Simulation summary

Al2 S6 Zn3 [R3] (at T = 300 K) was studied in r2SCAN, where its ω at 50% κ_ph accumulation equals 41 1/cm and its ω at 90% κ_ph accumulation equals 84 1/cm.
BaSrTeSe [R3m] (at 600 K) was studied in r2SCAN+rVV10, where its ω at 50% κ_ph accumulation equals 49 1/cm and its ω at 90% κ_ph accumulation equals 95 1/cm.
Be3 F9 K1 Zn1 [P-6c2] (at T = 300 K) was studied in r2SCAN, where its ω at 50% κ_ph accumulation equals 45 1/cm and its ω at 90% κ_ph accumulation equals 248 1/cm.
Ca2 Na3 O6 Ta1 [Fddd] (at T = 600 K) was studied in r2SCAN, where its ω at 50% κ_ph accumulation equals 57 1/cm and its ω at 90% κ_ph accumulation equals 215 1/cm.
Within r2SCAN, Cu3 S3 Se1 V1 [R3m] (at T = 300 K) is found to have an ω at 50% κ_ph accumulation of 43 1/cm and an ω at 90% κ_ph accumulation of 72 1/cm.
antifluorite dimagnesium carbide (at T = 300 K) was studied in r2SCAN, where its ω at 50% κ_ph accumulation equals 165 1/cm and its ω at 90% κ_ph accumulation equals 326 1/cm.
molybdenum trichloride [P-31c] (at T = 300 K) was studied in r2SCAN+U+rVV10, where its ω at 50% κ_ph accumulation equals 48 1/cm and its ω at 90% κ_ph accumulation equals 104 1/cm.
Within r2SCAN, Er1 Na1 Se2 [R-3m] (at T = 300 K) is found to have an ω at 50% κ_ph accumulation of 64 1/cm and an ω at 90% κ_ph accumulation of 139 1/cm.
Ba2 Fe1 Ge2 O7 [P-421m] (at T = 300 K) was studied in r2SCAN+U, where its ω at 50% κ_ph accumulation equals 39 1/cm and its ω at 90% κ_ph accumulation equals 266 1/cm.
Within r2SCAN+U, Ca1 F6 Ni1 Zn1 [P42nm] (at T = 300 K) is found to have an ω at 50% κ_ph accumulation of 71 1/cm and an ω at 90% κ_ph accumulation of 200 1/cm.
molybdenum(VI) oxide [P63/m] (at T = 300 K) was studied in r2SCAN, where its ω at 50% κ_ph accumulation equals 61 1/cm and its ω at 90% κ_ph accumulation equals 441 1/cm.
Bi1 Ir1 O8 Sc2 [Cmmm] (at T = 600 K) was studied in r2SCAN, where its ω at 50% κ_ph accumulation equals 73 1/cm and its ω at 90% κ_ph accumulation equals 213 1/cm.